Simulation summary

| compound | case | method | remark | 0 K thermochemical threshold energy [eV] |
|---|---|---|---|---|
| gas-phase dissociative ionization e⁻ + Al(CH2SiMe3)Cl2 → AlCl2⁺ + CH2SiMe3 + 2 e⁻ | - | B2GP-PLYP-D3(BJ)//ωB97X-D3(BJ) | not checked against measurements | 11.43 |
| gas-phase dissociative ionization e⁻ + SeH(tBu) → SeH⁺ + tBu + 2 e⁻ | - | B2GP-PLYP-D3(BJ)//ωB97X-D3(BJ) | not checked against measurements | 12.21 |
| electron-impact cracking of CHClBrI gas to CHClBr⁺ + I + 2e⁻ | - | ωB97M-V//ωB97X-D3(BJ) | - | 9.95 |
| gas-phase ion-pair formation e⁻ + EtCOOH → CH2C(O)OH⁻ + CH3⁺ + e⁻ | parent molecule: propionic acid | r2SCAN-D4//ωB97X-D3(BJ) | not checked against measurements | 11.86 |
| gas-phase DEA pathway from Sr(OH)2 to the fragment anion OH⁻ and its neutral counterpart Sr(OH) | - | PBE0-D3(BJ)//ωB97X-D3(BJ) | not checked against measurements | 2.68 |
| gas-phase dissociative ionization e⁻ + SnMeF2 → SnF2⁺ + CH3 + 2 e⁻ | - | ωB97M-V//ωB97X-D3(BJ) | not checked against measurements | 11.81 |
| gas-phase dissociative ionization e⁻ + AlMe3(py) → AlMe3 + pyridine⁺ + 2 e⁻ | py: pyridine | PBE0-D3(BJ)//ωB97X-D3(BJ) | not checked against measurements | 10.04 |
| gas-phase dissociative electron attachment e⁻ + Ni(MeCp) → Ni + MeCp⁻ | - | ωB97M-V//ωB97X-D3(BJ) | not checked against measurements | 1.19 |